Within r2SCAN+U+rVV10, the (110) surface of NiRe2O8 (C2/m) (ending in half a plane of O over half a plane of O and Re) is found to have a sphere-integrated magnetic moment of the topmost nickel atoms of 1.69 μB.
N incorporated on the O sublattice in α-Bi2O2(SeO3) (on the 8d position, fractional coordinates 0.42, 0.15, 0.17) was studied in r2SCAN+rVV10 with HSE06 band edges, where its zero-phonon line for electron capture in charge state 0 equals 2.98 eV, its lattice relaxation energy for electron capture by the 0 charge state equals 0.97 eV, its average phonon energy for electron capture in charge state 0 equals 47 meV, its lower limit on the Huang–Rhys factor for electron capture by a center of charge 0 equals 20.5, its classical ΔEb for nonradiative electron capture at charge 0 equals 1.04 eV and its luminescence peak if a centre of charge 0 captures an electron radiatively equals 2.01 eV.
Al2S3 (I41/amd) was studied in DFT-r2SCAN, where its average volume per atom equals 19 A^3/atom.
Within DFT-r2SCAN, an excess electron self-trapped as a small polaron in calcite-type magnesium carbonate is found to have a trapping energy of 1.32 eV, a level depth from the CBM (E_CBM − E) of 3.68 eV, a lattice distortion energy of 2.36 eV and a barrier height for site-to-site hopping of 0.73 eV.
Mg on Y's site in YSc3O6 (Ia-3) was studied in r2SCAN with HSE06 band edges, where its N_unpaired (q = +1) equals 0.00, its N_unpaired (q = 0) equals 1 and its N_unpaired (q = -1) equals 0.00.
Within DFT-r2SCAN, a defect pair of a vacancy on the La sublattice and a vacancy on the O sublattice in A-type lanthana (remark: the host may rearrange around v_La–v_O(+2); a lower state of v_La–v_O(+2) may be missing; the host may rearrange around v_La–v_O(+1)) is found to have an E(2+/+) - E_VBM of 0.25 eV.
Sr2MnWO6 (010) (P21/c, No. 14) (outermost layer O, subsurface O) was studied in r2SCAN+U, where its energy of occupied surface states above the valence band maximum equals 0.41 eV and its direction-averaged surface stress (tensile positive) equals 0.6 N/m.
Within r2SCAN with HSE06 band edges, a Ga antisite on the La site in orthorhombic lanthanum gallate (Pnma, No. 62) is found to have an E(2+/0) - E_VBM of 0.71 eV, an E_CBM - E(2+/0) of 4.70 eV, an E(0/2-) - E_VBM of 3.68 eV and an E_CBM - E(0/2-) of 1.74 eV.